Computed values

Task: estimate the PBEsol result for the band of the O-H stretch of OH bonded to Ge (one mode per cell) at the reacting site before the step Ge-O-H* + HfCl4 → Ge-O-HfCl3* + HCl (earlier: GeCl4 binds at O-H and loses Cl as HCl, then H2O replaces the grafted group's Cl with OH, releasing HCl (three times)) on α-cristobalite SiO2(101) with a single-silanol density of 4.9 nm⁻² (1.6 nm² cell) (remark: not checked against measurements).
Answer: infrared intensity (per cell, field normal to the surface) 68 km/mol